Calculated properties

crystal; case; theory; remark; result
amorphous In-Ga-Zn oxide (In:Ga:Zn = 1:2:1); "Ga atom (bonded to 5 O; 3.35 Å from the defect) at an O vacancy holding two H (charge 0; as two H on metals; the missing O was bonded to 2 In, 1 Ga and 1 Zn; nearest metals Zn at 2.1 Å, In at 2.2 Å, Ga at 2.3 Å, In at 2.4 Å and In at 3.3 Å)"; LAK on r2SCAN geometries; "such values missed their lab check; a learned potential made the glass"; ⁷¹Ga quadrupolar coupling constant C_Q -19.2 MHz
amorphous In-Ga oxide (In:Ga = 1:2); Ga atom (bonded to 4 O at 1.85 to 1.86 Å), defect-free, quenched sample 6; r²SCAN; "such values missed their lab check; a learned potential made the glass; the sign means little, as η is near 1"; "⁷¹Ga quadrupolar coupling constant C_Q -12.2 MHz; quadrupolar asymmetry 0.94"
gallium zinc oxide (amorphous, 5 Ga per 1 Zn); Ga atom (bonded to 5 O at 1.86 to 2.15 Å), melt-quench model no. 3, without defects; HSE06 on r2SCAN geometries; "such values missed their lab check; a learned potential made the glass"; ⁷¹Ga quadrupolar coupling constant C_Q -14.6 MHz
a-InGaZnO (In:Ga:Zn = 3:2:1); Ga atom (bonded to 4 O at 1.81 to 1.87 Å) (the higher in coupling of 2 such), melt-quench model no. 5, without defects; HSE06 on r2SCAN geometries; "such values missed their lab check; a learned potential made the glass"; ⁷¹Ga quadrupolar coupling constant C_Q 13.6 MHz